DFT results

At the HISS level, tetragonal Ca₂Pt₃AgGe₄ [P4̄m2] shows a density of states within about 0.4 eV of the Fermi level of 0.332 states/eV per atom. At the DFT-PBEsol level, the (110) tetragonal MgSc₂Fe surface [P4/mmm] (thickness t = 8.8 Å) shows a work function of 3.73 eV. At the GFN1-xTB (tight binding) level, monoclinic SnGe₁₁ [C2] shows a calculated widest gap near the Fermi level of 0.324 eV and a calculated gap between filled and empty levels of 0.324 eV. According to HISS, the (001) monoclinic BaLa₂SnO₆ surface [P2₁/c] (thickness t = 4.4 Å) has an ionization potential of 4.60 eV. At the DFT-HSE06 level, the (110) cubic PdNiZnIn surface [F4̄3m] (thickness t = 6.5 Å) shows a work function of 4.57 eV. According to DFT-PBEsol, cubic Fe₂₆Ir [Fm3̄m] (remark: doubtful) has a lattice constant a of 10.36 Å. At the DFT-HSE06 level, the (110) tetragonal TaNbCrFe surface [P4mm] (thickness t = 4.3 Å) shows a calculated band gap of 0.00 eV. According to DFT-HSE06, the (110) cubic ZnInSn surface [F4̄3m] (thickness t = 4.6 Å) (remark: doubtful: it includes the strain energy of another functional's geometry) has a surface energy of 0.48 J/m². At the DFT-r2SCAN level, the (001) monoclinic MgGaAs surface [C2] (thickness t = 22.5 Å) shows an ionization potential of 3.44 eV. At the r2SCAN-L level, a neutral tellurium antisite on the lead site (site 2 of 3) in monoclinic Pb₅SnTe₆ [P2/m] (24-atom cell, μ_i = μ_i(pure element)) (remark: doubtful: it includes the strain energy of another functional's geometry) shows a formation energy of 2.16 eV. At the HSEsol level, the (010) orthorhombic ErSeO₃Cl surface [Pnma] (thickness t = 3.5 Å) shows an ionization potential of 8.05 eV. At the DFT (LDA) level, the (010) surface of Ti3Ir [Immm] (6.6 Å film) shows a work function of 4.06 eV.